Calculated properties

Q: What does r2SCAN meta-GGA give for an In atom (with a share of the trapped electrons; neighbours O at 2.15, 2.20, 2.33 and 2.57 Å; nearest metal In at 2.88 Å; 3.06 Å from the defect) at interstitial H (charge -1; as a hydroxyl; nearest metals Ga at 2.4 Å, Ga at 2.8 Å, Zn at 2.8 Å, In at 2.9 Å and In at 3.1 Å) in In-Ga-Zn oxide (amorphous, 2:3:1 metal atomic ratio) (remark: such values missed their lab check, which had only other elements; a learned potential made the glass; it may ionize in a larger cell; metals trap two of the electrons, and in HSE06 such forms are almost never as stable as charge +1; includes a lasting rearrangement of the glass)?
A: The ¹¹⁵In quadrupole coupling C_Q (eQV_zz/h) is 187 MHz and the quadrupole asymmetry parameter η is 0.75.

Q: What does HSE06 on r2SCAN geometries give for an In atom (bonded to 6 O; 3.83 Å from the defect) at an O vacancy holding one H (charge +1; as H on metal; the missing O was bonded to 2 In and 1 Ga; nearest metals In at 1.9 Å, In at 2.1 Å, Ga at 2.7 Å, Ga at 3.1 Å and Ga at 3.4 Å) in In-Ga-Zn oxide (amorphous, 3:2:1 metal atomic ratio) (remark: such values missed their lab check, which had only other elements; a learned potential made the glass)?
A: The ¹¹⁵In quadrupole coupling C_Q (eQV_zz/h) is -139 MHz.

Q: What does r2SCAN meta-GGA give for an In atom (bonded to 6 O; 3.69 Å from the defect) at interstitial H (charge -1; as H on metal; nearest metals Ga at 1.6 Å, Zn at 2.2 Å, Zn at 2.6 Å, Ga at 3.1 Å and Ga at 3.2 Å) in In-Ga-Zn oxide (amorphous, 1:2:1 metal atomic ratio) (remark: such values missed their lab check, which had only other elements; a learned potential made the glass; usually not the lowest form at this charge; includes a lasting rearrangement of the glass)?
A: The ¹¹⁵In quadrupole coupling C_Q (eQV_zz/h) is -103 MHz and the quadrupole asymmetry parameter η is 0.85.

Q: What does HSE06 on r2SCAN geometries give for an In atom (bonded to 6 O at 2.12 to 2.52 Å) in amorphous InGaO_x (In/Ga = 3/1) (no defects, quench #5) (remark: such values missed their lab check, which had only other elements; a learned potential made the glass)?
A: The ¹¹⁵In quadrupole coupling C_Q (eQV_zz/h) is 286 MHz.

Q: What does HSE06 on r2SCAN geometries give for an In atom (bonded to 6 O; 3.99 Å from the defect) at an O vacancy (charge 0; the missing O was bonded to 3 In; nearest metals In at 1.9 Å, In at 2.0 Å, In at 2.5 Å, Zn at 3.0 Å and Zn at 3.1 Å) in amorphous In-Zn oxide (In:Zn = 2:1) (remark: such values missed their lab check, which had only other elements; a learned potential made the glass)?
A: The ¹¹⁵In quadrupole coupling C_Q (eQV_zz/h) is -234 MHz.

Task: estimate the r2SCAN meta-GGA result for an In atom (bonded to 5 O at 2.08 to 2.16 Å) in amorphous InZnO_x (In/Zn = 5/1) (no defects, quench #3) (remark: such values missed their lab check, which had only other elements; a learned potential made the glass).
Answer: ¹¹⁵In quadrupole coupling C_Q (eQV_zz/h) -239 MHz and quadrupole asymmetry parameter η 0.41

Q: What does HSE06 on r2SCAN geometries give for an In atom (with a share of the trapped electrons; neighbours O at 2.18, 2.19, 2.29 and 2.58 Å; nearest metal Zn at 2.72 Å; 2.22 Å from the defect) at an O vacancy holding one H (charge -1; as H on metal; the missing O was bonded to 2 In and 2 Zn; nearest metals Zn at 1.9 Å, In at 2.2 Å, In at 2.3 Å, Zn at 2.3 Å and Zn at 3.0 Å) in amorphous In-Ga-Zn oxide (In:Ga:Zn = 3:1:1) (remark: such values missed their lab check, which had only other elements; a learned potential made the glass; it may ionize in a larger cell; metals trap two of the electrons, and in HSE06 such forms are almost never as stable as charge +1; the sign means little, as η is near 1)?
A: The ¹¹⁵In quadrupole coupling C_Q (eQV_zz/h) is -343 MHz and the quadrupole asymmetry parameter η is 0.88.

Task: estimate the r2SCAN meta-GGA result for an In atom (bonded to 6 O; 2.55 Å from the defect) at interstitial H (charge -1; as a hydroxyl; nearest metals In at 2.5 Å, In at 2.7 Å, In at 2.7 Å, In at 2.7 Å and In at 2.8 Å) in amorphous InGaO_x (In/Ga = 2/1) (remark: such values missed their lab check, which had only other elements; a learned potential made the glass; metals trap two of the electrons, and in HSE06 such forms are almost never as stable as charge +1; includes a lasting rearrangement of the glass).
Answer: ¹¹⁵In quadrupole coupling C_Q (eQV_zz/h) -158 MHz and quadrupole asymmetry parameter η 0.59

Q: What does LAK on r2SCAN geometries give for an In atom (bonded to 6 O; 3.92 Å from the defect) at an O vacancy (charge +2; the missing O was bonded to 2 In and 1 Zn; nearest metals In at 2.1 Å, Zn at 2.2 Å, In at 2.3 Å, Zn at 2.6 Å and Zn at 3.2 Å) in amorphous In-Zn oxide (In:Zn = 1:2) (remark: such values missed their lab check, which had only other elements; a learned potential made the glass)?
A: The ¹¹⁵In quadrupole coupling C_Q (eQV_zz/h) is 201 MHz.

Task: estimate the HSE06 on r2SCAN geometries result for an In atom (bonded to 5 O at 2.07 to 2.23 Å) in amorphous In₂O₃ (no defects, quench #7) (remark: such values missed their lab check, which had only other elements; a learned potential made the glass).
Answer: ¹¹⁵In quadrupole coupling C_Q (eQV_zz/h) 208 MHz

Q: What does HSE06 on r2SCAN geometries give for an In atom (bonded to 5 O; 3.56 Å from the defect) at an O vacancy (charge +2; the missing O was bonded to 2 In and 1 Ga; nearest metals In at 2.0 Å, Ga at 2.1 Å, Ga at 2.5 Å, In at 2.7 Å and Ga at 3.3 Å) in a-InGaZnO₄ (cooling rate 3 K/ps) (remark: such values missed their lab check, which had only other elements; a learned potential made the glass)?
A: The ¹¹⁵In quadrupole coupling C_Q (eQV_zz/h) is -317 MHz.

Task: estimate the r2SCAN meta-GGA result for an In atom (bonded to 6 O; to 5 O without the defect; 3.73 Å from the defect) at interstitial H (charge -1; as a hydroxyl; nearest metals Ga at 2.6 Å, In at 2.6 Å, In at 2.6 Å, Ga at 3.1 Å and In at 3.2 Å) in amorphous InGaO_x (In/Ga = 1/1) (remark: such values missed their lab check, which had only other elements; a learned potential made the glass; it may ionize in a larger cell; metals trap two of the electrons, and in HSE06 such forms are almost never as stable as charge +1; includes a lasting rearrangement of the glass).
Answer: ¹¹⁵In quadrupole coupling C_Q (eQV_zz/h) 386 MHz and quadrupole asymmetry parameter η 0.72

Task: estimate the r2SCAN meta-GGA result for an In atom (bonded to 6 O at 2.06 to 2.49 Å) in In-Ga-Zn oxide (amorphous, 10:1:1 metal atomic ratio) (no defects, quench #7) (remark: such values missed their lab check, which had only other elements; a learned potential made the glass).
Answer: ¹¹⁵In quadrupole coupling C_Q (eQV_zz/h) -167 MHz and quadrupole asymmetry parameter η 0.21

Q: What does r2SCAN meta-GGA give for an In atom (with a share of the trapped electrons; neighbours O at 2.09, 2.11, 2.17, 2.29 and 2.49 Å; nearest metal In at 2.72 Å; 2.26 Å from the defect) at an O vacancy holding one H (charge -1; as H on metal; the missing O was bonded to 2 In and 2 Zn; nearest metals In at 1.4 Å, In at 2.3 Å, Zn at 2.4 Å, Zn at 3.1 Å and Zn at 3.1 Å) in In-Ga-Zn oxide (amorphous, 2:1:3 metal atomic ratio) (remark: such values missed their lab check, which had only other elements; a learned potential made the glass; it may ionize in a larger cell; metals trap two of the electrons, and in HSE06 such forms are almost never as stable as charge +1; the sign means little, as η is near 1)?
A: The ¹¹⁵In quadrupole coupling C_Q (eQV_zz/h) is 174 MHz and the quadrupole asymmetry parameter η is 0.87.

Q: What does LAK on r2SCAN geometries give for an In atom (bonded to 5 O; 3.57 Å from the defect) at an O vacancy with one H 3.5 Å away (charge -1; as H on metal; the missing O was bonded to 2 In and 1 Ga; the metals nearest to the vacant site are In at 1.7 Å, In at 1.8 Å, In at 2.1 Å, In at 3.0 Å and In at 3.6 Å) in In-Ga-Zn oxide (amorphous, 4:1:1 metal atomic ratio) (remark: such values missed their lab check, which had only other elements; a learned potential made the glass; it may ionize in a larger cell; metals trap two of the electrons, and in HSE06 such forms are almost never as stable as charge +1)?
A: The ¹¹⁵In quadrupole coupling C_Q (eQV_zz/h) is 207 MHz.